Simulation summary

- MgHg3Se4 (space group Pc), uniaxial [001] strain of +2%, laterally clamped: r²SCAN (remark: doubtful: the gap is so narrow that the bands may be crossed or inverted) computed direct band gap 0.060 eV